DFT results

| Compound | Symmetry | System | Theory | Result |
|---|---|---|---|---|
| TiMnCa$_{2}$O$_{5}$ | Ima2, #46 | - | harmonic phonons (r2SCAN+U, with PBEsol+U's Born charges) | r2SCAN+U frequency of the lowest zone-center optical mode (imaginary reported as negative) 15 1/cm; r2SCAN+U maximum zone-center phonon frequency without the nonanalytic correction 807 1/cm; lowest phonon frequency at cell-doubling wave vectors (r2SCAN+U, negative if imaginary) 6 1/cm; lowest phonon frequency ω$_{min}$ in r2SCAN+U (negative if imaginary, otherwise set to 0) 0 1/cm; upper limit of the r²SCAN+U phonon spectrum 807 1/cm; average vibrational frequency from r2SCAN with a Hubbard U correction 325 1/cm |
| V$_{4}$SrO$_{9}$ | P4/n, #85 | - | harmonic phonons (r2SCAN+U, with PBEsol+U's Born charges) | r2SCAN+U frequency of the lowest zone-center optical mode (imaginary reported as negative) 99 1/cm; r2SCAN+U maximum zone-center phonon frequency without the nonanalytic correction 1035 1/cm; lowest phonon frequency at cell-doubling wave vectors (r2SCAN+U, negative if imaginary) 38 1/cm; lowest phonon frequency ω$_{min}$ in r2SCAN+U (negative if imaginary, otherwise set to 0) 0 1/cm; upper limit of the r²SCAN+U phonon spectrum 1072 1/cm; average vibrational frequency from r2SCAN with a Hubbard U correction 399 1/cm |
| beta-Mo$_{3}$Fe$_{2}$O$_{12}$ | - | - | harmonic phonons (r2SCAN+U, with PBEsol+U's Born charges) | r2SCAN+U frequency of the lowest zone-center optical mode (imaginary reported as negative) 17 1/cm; r2SCAN+U maximum zone-center phonon frequency without the nonanalytic correction 1002 1/cm; lowest phonon frequency at cell-doubling wave vectors (r2SCAN+U, negative if imaginary) 20 1/cm; lowest phonon frequency ω$_{min}$ in r2SCAN+U (negative if imaginary, otherwise set to 0) 0 1/cm; upper limit of the r²SCAN+U phonon spectrum 1003 1/cm; average vibrational frequency from r2SCAN with a Hubbard U correction 385 1/cm |
| Mn$_{2}$HgCuO$_{6}$ | C2/m, #12 | - | harmonic phonons (r2SCAN+U, with PBEsol+U's Born charges) | r2SCAN+U frequency of the lowest zone-center optical mode (imaginary reported as negative) 67 1/cm; average vibrational frequency from r2SCAN with a Hubbard U correction 385 1/cm; zero-point energy (r2SCAN+U) 71.6 meV atom⁻¹; upper limit of the r²SCAN+U phonon spectrum 707 1/cm; harmonic volumetric heat capacity at 298 K (r2SCAN+U) 2.128 MJ/(m³·K) |
| MgMn$_{2}$P$_{2}$O$_{8}$ | P$\bar{1}$, #2 | - | harmonic phonons (r2SCAN+U, with PBEsol+U's Born charges) | r2SCAN+U frequency of the lowest zone-center optical mode (imaginary reported as negative) 100 1/cm; average vibrational frequency from r2SCAN with a Hubbard U correction 465 1/cm; zero-point energy (r2SCAN+U) 86.5 meV atom⁻¹; upper limit of the r²SCAN+U phonon spectrum 1135 1/cm; harmonic volumetric heat capacity at 298 K (r2SCAN+U) 2.304 MJ/(m³·K) |
| V$_{2}$In$_{2}$O$_{7}$ | Fd$\bar{3}$m, #227 | - | harmonic phonons (r2SCAN+U, with PBEsol+U's Born charges) | r2SCAN+U frequency of the lowest zone-center optical mode (imaginary reported as negative) -88 1/cm; r2SCAN+U maximum zone-center phonon frequency without the nonanalytic correction 780 1/cm; lowest phonon frequency at cell-doubling wave vectors (r2SCAN+U, negative if imaginary) -139 1/cm; lowest phonon frequency ω$_{min}$ in r2SCAN+U (negative if imaginary, otherwise set to 0) -139 1/cm; upper limit of the r²SCAN+U phonon spectrum 804 1/cm |
| tetragonal spinel Cr$_{2}$CuO$_{4}$ | - | element: Cu | r2SCAN+U, harmonic | r2SCAN+U frequency of the lowest zone-center optical mode (imaginary reported as negative) 50 1/cm; r2SCAN+U maximum zone-center phonon frequency without the nonanalytic correction 646 1/cm; lowest phonon frequency at cell-doubling wave vectors (r2SCAN+U, negative if imaginary) 50 1/cm; lowest phonon frequency ω$_{min}$ in r2SCAN+U (negative if imaginary, otherwise set to 0) 0 1/cm; upper limit of the r²SCAN+U phonon spectrum 648 1/cm; average vibrational frequency from r2SCAN with a Hubbard U correction 392 1/cm |
| VO | Pmmn, #59 | element: O | harmonic phonons (r2SCAN+U, with PBEsol+U's Born charges) | r2SCAN+U frequency of the lowest zone-center optical mode (imaginary reported as negative) 197 1/cm; r2SCAN+U maximum zone-center phonon frequency without the nonanalytic correction 472 1/cm; lowest phonon frequency at cell-doubling wave vectors (r2SCAN+U, negative if imaginary) 137 1/cm; lowest phonon frequency ω$_{min}$ in r2SCAN+U (negative if imaginary, otherwise set to 0) 0 1/cm; upper limit of the r²SCAN+U phonon spectrum 613 1/cm; average vibrational frequency from r2SCAN with a Hubbard U correction 347 1/cm |